DFT results

a single Pd adatom on Si(111), with one H on each top Si atom / rev-vdW-DF2 (remark: the same calculation in r2SCAN+rVV10 missed its lab check on barriers; it lies within the top layers, so is no ordinary adatom) / activation energy for adatom hopping along the easiest direction: 0.383 eV
a free-standing (100) film of 6 cation layers cut from polar orthorhombic (Pca21) Hf0.5Zr0.5O2, polar axis c, Hf and Zr in alternate planes, with 1 HCl taken up on each face per 26 Å² cell / r2SCAN+rVV10 (remark: not checked against measurements) / mean M–(μ_2-Cl) bond distance on the face with negative bound charge: 2.60 Å / avg. Cl Bader charge (bound to 2 cations, negative polar face): -0.65 e / mean M–(μ_2-O) bond distance on the face with negative bound charge: 1.98 Å / avg. O Bader charge (bound to 2 cations, negative polar face): -1.22 e / mean M–(μ_3-O) bond distance on the face with negative bound charge: 2.12 Å / avg. O Bader charge (bound to 3 cations, negative polar face): -1.33 e
an O vacancy with added N near the interface of amorphous Al2O3 on amorphous InGaZn4O7, 1.0 Å into the amorphous InGaZn4O7 from interface 1 / HISS (remark: one site in one model; shallow levels aren't counted; includes a wider rearrangement of the stack) / q(EF = E_VBM), a-InGaZn₄O₇: 3 e / equilibrium charge state at EF = EC in a-InGaZn₄O₇: -1 e
Cl atom loss from gas-phase Si(GeH₃)Cl₃⁻ to give Si(GeH₃)Cl₂⁻ / ωB97M-V//ωB97X-D3(BJ) (remark: not checked against measurements) / ΔE_diss(0 K): 2.62 eV
amorphous indium gallium oxide with an atomic In:Ga ratio of 1:2, O atom (of a hydroxyl; neighbours Ga at 1.92 Å (which has 5 O), In at 2.27 Å (6 O); H at 0.978 Å; 0.98 Å from the defect) at interstitial H (charge -1; as a hydroxyl; nearest metals Ga at 2.3 Å, Ga at 2.6 Å, Ga at 2.7 Å, In at 2.8 Å and Ga at 3.1 Å) / HSE06 ΔSCF on r2SCAN geometries (remark: a learned potential made the glass; metals trap two of the electrons, and in HSE06 such forms are almost never as stable as charge +1; includes a lasting rearrangement of the glass; without the cell's charged background, about 0.2 eV higher per unit of positive charge) / O 1s XPS binding energy shift vs. the mean over O atoms in the defect-free film: 0.55 eV
gas-phase dissociative ionization e⁻ + AlCl3(NCMe) → AlCl2(NCMe) + Cl⁺ + 2 e⁻, NCMe: acetonitrile / PBE0-D3(BJ)//ωB97X-D3(BJ) (remark: not checked against measurements) / 0 K thermochemical limit for the reaction: 18.15 eV
Ru(0001) slab with H adatoms in threefold fcc sites at full monolayer coverage, N atom (bonded to 2 H and N) of intact adsorbed N2H4, coverage 0.99 × 10¹⁴ cm⁻² / r2SCAN ΔSCF on r2SCAN+rVV10 geometries / binding energy of the N 1s photoemission line (zero at the Fermi level, calibrated using one measured line): 399.78 eV
bare monoclinic HfO2(-111), etch step CHF3(g) → CF2 (near the surface, with no covalent bond to it) + F (on 1 Hf) + H (on 1 O) (CHF3 breaking its C-F bond), 1.31 nm² cell / rev-vdW-DF2//r2SCAN+rVV10 (remark: not checked against measurements; a lower path may exist) / Ea from the adsorbed state: 1.04 eV / transition-state energy relative to the separated reactants: 0.49 eV / barrier height for the reverse reaction: 0.14 eV / effective activation energy Ea,eff (largest uphill climb from any state to a later one): 1.04 eV
gas-phase ligand exchange between MoF₆ and SiH(CH₃)₃ to form MoHF₅ and SiF(CH₃)₃ / ωB97X-D3(BJ) / first reactant's reacting Mo–F bond length: 1.82 Å / Mayer bond order of the first reactant's reacting molybdenum–fluorine bond: 0.97 / Hirshfeld partial charge on the Mo atom of the first reactant: 1.15 e / length of the reacting Si–H bond in the second reactant: 1.49 Å / second-reactant Mayer bond order for the Si–H bond that undergoes reaction: 0.94 / Hirshfeld atomic charge q(Si) in the second reactant: 0.36 e
amorphous-phase In₂O₃, hydroxyl's O at an O vacancy holding two H (charge +2) / r²SCAN (remark: such values missed their lab check; a learned potential made the glass) / mean absolute nuclear quadrupole coupling constant C_Q of oxygen-17 across 4 sites: 5.55 MHz / minimum magnitude of the ¹⁷O quadrupolar coupling constant C_Q over 4 sites: 5.11 MHz / 4-site maximum of the magnitude of C_Q = eQV_zz/h for O-17: 5.93 MHz / site-to-site variation in the absolute ¹⁷O quadrupole coupling constant C_Q (1σ, 4 sites): 0.37 MHz
otherwise H-covered Ge(110), gain peak (mostly the symmetric Si-H stretch of SiH3 bonded to Ge) in the infrared difference spectrum (after less before, reacting groups only, field normal to the surface, 20 cm-1 line width) of the step SiH4(g) → SiH3* + H* (at two bonded surface atoms (bare Ge and bare Ge)), 1.4 nm² cell / r2SCAN+rVV10 (remark: the product may have lower forms) / harmonic frequency ω: 2195 1/cm
gas-phase reaction BMe2(O2CH) → BHMe2 + CO2 / PBE0-D3(BJ) / imaginary frequency of the transition state (absolute value): 466 1/cm / breaking C-H bond length in the transition state: 1.628 Å / breaking B-O bond length in the transition state: 1.744 Å / internuclear distance of the partially formed B-H bond in the activated complex: 1.282 Å
gas-phase electron-impact dissociative ionization Mo(SiH₃)F₅ + e⁻ → SiH₃⁺ + MoF₅ + 2e⁻ / B2GP-PLYP-D3(BJ)//ωB97X-D3(BJ) (remark: not checked against measurements) / 0 K thermochemical limit for the reaction: 9.03 eV
gas-phase reaction in which H₂O adds oxidatively to the acetylacetonato complex Rh(acac)(CO) to produce RhH(acac)(OH)(CO), acac: acetylacetonate / transition-state theory with Eckart tunneling on PBE0-D3(BJ)//ωB97X-D3(BJ) (remark: the same calculation in ωB97M-V missed its lab check on rates; may be far slower at low pressure) / log₁₀ of the rate coefficient in cm³ molecule⁻¹ s⁻¹ at 100 °C in the high-pressure limit: -15.5 / log₁₀ of the rate coefficient in cm³ molecule⁻¹ s⁻¹ at 200 °C in the high-pressure limit: -15.1 / log₁₀ of the rate coefficient in cm³ molecule⁻¹ s⁻¹ at 300 °C in the high-pressure limit: -14.8 / log₁₀ of the rate coefficient in cm³ molecule⁻¹ s⁻¹ at 400 °C in the high-pressure limit: -14.6
zinc blende GaN with Mg on 16.7% of the cation sites and Nb on 8.33% of the cation sites, stress-free, one quasi-random Ga36Mg8Nb4N48 cell / r2SCAN+rVV10 / unit-cell volume per cation site: 23.63 Å³
wet-etch step in which HF in water breaks the Si-O bond of the SiO₂ cluster model Si(OSiH₃)(OH)₂-OSiH₃, 3 additional explicit water molecules, 1 M etchant, associative mechanism / r2SCAN-D4/SMD//B3LYP-D4 (remark: this method missed its lab check; the change with temperature is unreliable) / log₁₀(k_TST/s⁻¹) per bond (80 °C, [etchant] = 1 M): 4.1